Computed values

According to DFT-r2SCAN, Ag2GaAlO4 (P-3m1) has a V(300 K) of 11.62 Å3/atom, a mass density at 300 K of 6.72 g/cm^3, a static bulk modulus of 164 GPa, a 0 K bulk modulus of 159 GPa, a 300 K bulk modulus of 157 GPa and a constant-pressure heat capacity at 300 K of 155.2 J/(mol K).